DFT results

- trigonal Ta5Cr3Al2C6 (space group P3m1), ε_biax = +3% in the (0001) plane: PBEsol DOS near E_F (about ±0.4 eV) 0.486 states/eV per atom, DOS spin polarization near E_F 31.60 %, maximum atom-resolved spin moment 1.732 Bohr magnetons
- trigonal NbSi3C4 (space group P3m1): GFN1-xTB (tight binding) DOS near E_F (about ±0.4 eV) 0.425 states/eV per atom
- In3B3P5As (space group P3m1), +2% uniaxial strain along [0001], other dimensions held: PBE DOS near E_F (about ±0.4 eV) 0.134 states/eV per atom, strain energy per atom 5.182 meV per atom, uniaxial stress (tension positive) 4.355 GPa
- trigonal Pt4SSe3Te4 (space group P3m1), uniaxial [0001] strain of -1%: LDA DOS near E_F (about ±0.4 eV) 0.346 states/eV per atom
- trigonal Ga2PBr (space group P3m1): PBE DOS near E_F (about ±0.4 eV) 0.142 states/eV per atom
- monoclinic Ti3Mo5CN7 (space group Cm), ε_biax = +3.6% in the (010) plane: RPBE DOS near E_F (about ±0.4 eV) 0.397 states/eV per atom
- cubic Fe3N4 (space group Fd-3m): r²SCAN DOS near E_F (about ±0.4 eV) 0.467 states/eV per atom, DOS spin polarization near E_F -1.99 %, maximum atom-resolved spin moment 1.803 Bohr magnetons
- tetragonal FePt3 (space group P4/mmm): SCAN DOS near E_F (about ±0.4 eV) 0.658 states/eV per atom, maximum atom-resolved spin moment 3.571 Bohr magnetons; vs measured: FePt3 (Cu3Au type, Pm-3m): ordered moment = 3.3 μB (for Fe, atomically ordered, neutron diffraction)
- trigonal SnHf2MoS8 (space group P3m1): PBE+D3(BJ) DOS near E_F (about ±0.4 eV) 0.224 states/eV per atom
- NbSnS4 (space group P2/m), on the lattice of VSnS4: PBE+D3(BJ) DOS near E_F (about ±0.4 eV) 0.351 states/eV per atom
- hexagonal V2WMoS8 (space group P-6m2), biaxially strained by +1.5% in the (0001) plane, cell otherwise fixed: LDA DOS near E_F (about ±0.4 eV) 0.396 states/eV per atom, maximum atom-resolved spin moment 0.001 Bohr magnetons
- hexagonal Cu3V2Sb4 (space group P63/mmc), uniaxial [1-100] strain of -2.25%: RPBE DOS near E_F (about ±0.4 eV) 0.495 states/eV per atom, strain energy per atom 4.345 meV per atom, uniaxial stress (tension positive) -3.098 GPa